DFT results

CsSbP<sub>2</sub>O<sub>8</sub> (No. 147), substitutional Tm on the Sb site (Tm<sub>Sb</sub>), growth conditions giving the lowest defect formation energy by r²SCAN with HSE06 band edges (remark: further charges may be stable) → energy of formation for net charge -1 with the electron chemical potential at the VBM 5.28 eV, energy of formation for net charge -2 with the electron chemical potential at the VBM 7.87 eV
AlN (No. 136), substitutional C on the N site (C<sub>N</sub>) by r²SCAN with HSE06 band edges → unpaired electron count at charge +1 2, unpaired electron count at charge 0 1, unpaired electron count at charge -1 0.00
BaAu2O4 (I41/a), N on O's site, in equilibrium with the phases into which the crystal would decompose by r²SCAN with HSE06 band edges → energy of formation for net charge +1 with the electron chemical potential at the VBM 3.00 eV, energy of formation for net charge 0 with the electron chemical potential at the VBM 3.49 eV, energy of formation for net charge -1 with the electron chemical potential at the VBM 5.93 eV
Ti<sub>0.125</sub>V<sub>0.875</sub>O<sub>2</sub> (No. 51), random-alloy phase by r²SCAN+U (remark: The cell didn't keep the structure that is given, since the atoms of one kind of site moved 0.17 Å together, so its values are those of a distorted form) → mean bond length d<sub>av</sub>(V–O) 1.94 Å, mean bond length d<sub>av</sub>(Ti–O) 1.96 Å